{"formula": "PdCoO2 delafossite", "case": "substitutional Zr on the Pd site, 1 of 7 replaced", "xc": "vdW-DF2", "mean density of states in a window of roughly ±0.4 eV centred on EF [states/eV per atom]": 0.298}
{"formula": "ZnVAlO4", "sg": "Imma", "xc": "DFT-PBEsol", "mean density of states in a window of roughly ±0.4 eV centred on EF [states/eV per atom]": 0.344, "near-EF spin polarization [%]": 98.15, "largest local magnetic moment (spin contribution) [μ_B]": 1.570}
{"formula": "Sc8Ru2Al", "sg": "Cm", "xc": "r2SCAN+D3(BJ)", "mean density of states in a window of roughly ±0.4 eV centred on EF [states/eV per atom]": 0.746}
{"formula": "La8P3Se5", "sg": "R-3m", "case": "neutral P-on-Se antisite (site 3 of 3), 32-atom cell", "xc": "DFT-HSE06", "mean density of states in a window of roughly ±0.4 eV centred on EF [states/eV per atom]": 0.331}
{"formula": "W4Ni9", "sg": "R-3m", "case": "neutral Ni vacancy defect (6-fold site), simulation box of 52 atoms", "xc": "DFT-HSE06", "mean density of states in a window of roughly ±0.4 eV centred on EF [states/eV per atom]": 0.714}
{"formula": "WB2", "sg": "R-3m", "case": "neutral interstitial O atom, simulation box of 36 atoms", "xc": "DFT-PBEsol", "mean density of states in a window of roughly ±0.4 eV centred on EF [states/eV per atom]": 0.189}
{"formula": "Ti5CuAl4", "sg": "P4/mmm", "xc": "DFT-r2SCAN", "mean density of states in a window of roughly ±0.4 eV centred on EF [states/eV per atom]": 0.820}
{"formula": "LaPd4Hg", "sg": "F-43m", "xc": "revTPSS", "mean density of states in a window of roughly ±0.4 eV centred on EF [states/eV per atom]": 0.407}
{"formula": "Ti11Sb5", "sg": "C2", "xc": "DFT-PBEsol", "mean density of states in a window of roughly ±0.4 eV centred on EF [states/eV per atom]": 1.065}
{"formula": "Sr2Ca2Au", "sg": "C2/m", "case": "substitutional Y on the Sr site, 1 of 12 replaced", "xc": "DFT-PBEsol", "remark": "doubtful: the cells may differ in a second way, such as a distortion that only some of them made, so their differences needn't come from the stated change", "mean density of states in a window of roughly ±0.4 eV centred on EF [states/eV per atom]": 1.093}
{"formula": "MoCu2Al6", "sg": "P-3m1", "xc": "SCAN", "mean density of states in a window of roughly ±0.4 eV centred on EF [states/eV per atom]": 0.382}
{"formula": "Ti4O5", "sg": "I4/m", "xc": "DFT-r2SCAN", "mean density of states in a window of roughly ±0.4 eV centred on EF [states/eV per atom]": 0.481}